Simulation summary

crystal, case, method, result
normal spinel Al2MgO4, "molybdenum substituting for aluminum, 1 out of 16", DD-RSH-CAM, calculated largest gap near E_F 6.413 eV; calculated gap between the highest occupied and lowest unoccupied levels 6.413 eV; net spin magnetic moment per cell 3 μ_B
PbFAt, "Ge substituting for Pb in a sheet, 1 in 8", r2SCAN meta-GGA, substitution energy E_sub 1.75 eV